DFT results

r²SCAN run on zinc-blende aluminum monophosphide [No. 216], Ba incorporated on the Al sublattice finished: Q_Bader(Ba), q = +3 = 1.40 e, Q_Bader(Ba), q = +1 = 1.29 e, Q_Bader(Ba), q = 0 = 1.26 e, Q_Bader(Ba), q = -1 = 1.23 e